When an H atom (neighbours Ga at 1.58 Å (which has 3 O), In at 2.22 Å (5 O); nearest O at 2.78 and 2.81 Å) at an O vacancy holding two H (charge +2; as one H on metal and a hydroxyl; the missing O was bonded to 2 In and 1 Ga; nearest metals Ga at 1.8 Å, In at 2.3 Å, In at 2.9 Å, In at 3.7 Å and Ga at 3.7 Å) in amorphous In-Ga-O with In:Ga = 1:1 is calculated with HSE06 on r²SCAN geometries (remark: such values missed their lab check, which had only other elements; a learned potential made the glass), the ²H quadrupolar coupling constant (C_Q) is 0.077 MHz and the ηQ is 0.15. We ran r²SCAN on CoAl (Pm-3m) (uniaxial strain εzz, z ⊥ (111), εxx = εyy = εxy = 0) (remark: run without spin, though a magnetic state lies lower at the highest stress) and found that its d_min(Al–Al) at peak stress (neighbor pairs of the unstrained lattice) is 3.09 Å and its longest Al–Al bond length at peak stress (bonds as defined in the unstrained crystal) is 3.09 Å. We ran RPBE//r²SCAN+rVV10 on the reaction OMe* → O* + CH3* (ligand's decomposition on a metal; following MeOH → OMe* + H) on Co(0001) clean surface (A = 0.84 nm² per surface cell) (remark: not checked against measurements) and found that its energy of the products relative to the reactants is -0.11 eV. When electron-impact cracking of AsH2(NiPr2) gas to AsH2⁺ + NiPr2 + 2e⁻ is calculated with PBE0-D3(BJ)//ωB97X-D3(BJ) (remark: not checked against measurements), the minimum energy thermochemically required for the reaction at 0 K is 11.57 eV. When Co on B's site in BN (F-43m) (neutral, 2 unpaired electrons, 1e20 defects/cm³) is calculated with PBEsol (partly with r²SCAN force constants) + T-matrix and Boltzmann transport (remark: the same calculation in r2SCAN missed its lab check; leaves out scattering by the defect's spin or reorientation; rough, as its electronic state depends on the k-points; the force constants are rough; sensitive to a small gap between the defect's levels), the average inverse relaxation time for phonon-defect scattering at 3 THz (force-constant change ΔK only) is 0.44 ns⁻¹, the average inverse relaxation time for phonon-defect scattering at 4 THz (force-constant change ΔK only) is 1.6 ns⁻¹, the average inverse relaxation time for phonon-defect scattering at 6 THz (force-constant change ΔK only) is 12 ns⁻¹, the average inverse relaxation time for phonon-defect scattering at 8 THz (force-constant change ΔK only) is 80 ns⁻¹, the average inverse relaxation time for phonon-defect scattering at 12 THz (force-constant change ΔK only) is 200 ns⁻¹ and the average inverse relaxation time for phonon-defect scattering at 16 THz (force-constant change ΔK only) is 120 ns⁻¹. We ran optB88-vdW//rev-vdW-DF2 on the reaction Pt(CH3)3(Cp)* → Pt(cyclo[CCHCHCHCH])(CH3)3* + H* on Si-terminated PtSi(011) (axes b < a < c) precovered with 3.8 CH3 per nm² (1.58 nm² cell) (remark: the same calculation in rev-vdW-DF2 missed its lab check on clean surfaces' barriers) and found that its intrinsic activation energy of the surface step, from the adsorbed reactant is 1.15 eV and its transition-state energy relative to the gas-phase reactant is -0.63 eV. We ran r²SCAN on a Zn atom (neighbours O at 1.90, 1.95, 1.96 and 2.05 Å; nearest metal Ga at 2.79 Å; 2.31 Å from the defect) at an O vacancy (charge +2; the missing O was bonded to 1 In, 2 Ga and 1 Zn; nearest metals In at 2.1 Å, Zn at 2.3 Å, Ga at 2.4 Å, Ga at 2.4 Å and In at 2.8 Å) in amorphous In-Ga-Zn oxide (In:Ga:Zn = 1:3:2) (remark: such values missed their lab check; a learned potential made the glass) and found that its ⁶⁷Zn quadrupolar coupling constant C_Q is 28.1 MHz and its ηQ is 0.50. When tetragonal ZrO2 in P42/nmc with Y at 12.5% and Si at 6.25% of the cation sites and O vacancies at 3.12% of the O sites for charge neutrality (cell and ions relaxed to zero stress, single Zr26Y4Si2O62 SQS cell) is calculated with r²SCAN+rVV10 (remark: this method missed its lab check; the tetragonal cell is distorted, and is tetragonal only on average), the ⟨ε^S⟩, static relative permittivity is 30.7, the lowest principal static κ at fixed strain is 27.1, the intermediate principal static dielectric constant (strain-clamped) is 29.7 and the largest principal low-frequency dielectric constant, clamped (fixed strain) is 35.4. We ran r²SCAN on CoSi2 (Fm-3m) (C1 (fluorite) structure, fully relaxed tensile deformation in the [211] direction) (remark: past the first instability in r2SCAN) and found that its strain perpendicular to both the pulling direction and [01-1] at 17.5% axial extension is -0.1 %, its strain perpendicular to both the pulling direction and [01-1] at 20% axial extension is -0.1 %, its strain perpendicular to both the pulling direction and [01-1] at 22.5% axial extension is -0.1 %, its strain perpendicular to both the pulling direction and [01-1] at 25% axial extension is 0.1 %, its strain perpendicular to both the pulling direction and [01-1] at 26.2% axial extension is 0.2 % and its strain perpendicular to both the pulling direction and [01-1] at 27.5% axial extension is 0.6 %. When an O atom (bonded to 2 In and 2 Zn; to 1 In and 2 Zn without the defect; 3.47 Å from the defect) at an O vacancy (charge +2; the missing O was bonded to 2 In and 2 Zn; nearest metals In at 2.2 Å, Zn at 2.3 Å, Zn at 2.5 Å, In at 2.7 Å and Zn at 2.9 Å) in amorphous In-Zn oxide (In:Zn = 1:1) is calculated with HSE06 on r²SCAN geometries (remark: such values missed their lab check; a learned potential made the glass; includes a lasting rearrangement of the glass), the nuclear quadrupole coupling constant C_Q of ¹⁷O is -1.06 MHz. We ran ωB97M-V//ωB97X-D3(BJ) on gaseous Mn(SiH3)(CO)5 (name: pentacarbonyl(silyl)manganese) (remark: not checked against measurements) and found that its adiabatic electron affinity is 0.59 eV. When a fluorine–phosphorus defect pair (F_O–P_Si) in zircon (ZrSiO4) (charge +1, spin 1/2, about Cs symmetry, nucleus: O with 1 P at 1.54 Å and 2 Zr at 2.27 to 2.28 Å, 1.54 Å from the atom with the most spin) is calculated with r²SCAN on HSE06 geometries (remark: this charge is never the stable one), the ¹⁷O quadrupole coupling constant is -5.08 MHz and the Voronoi spin population of the atom is 0.083 electrons.